DFT results

[r2SCAN meta-GGA] cubic Mo₃FePtN in P2₁3, No. 198: sizes of spin moments (with spin-orbit coupling, Fe) = 2.93 μB, net spin moment (with spin-orbit coupling) = 2.60 μB per formula unit